First-principles data

Calculations on trigonal CaAg5SbO6 (P-31c, trigonal) with DFT (r2SCAN) yield a bulk modulus of 113 GPa.
Calculations on monoclinic Ba2SnOF6 (Cc, monoclinic) with DFT (r2SCAN) yield a bulk modulus of 61 GPa.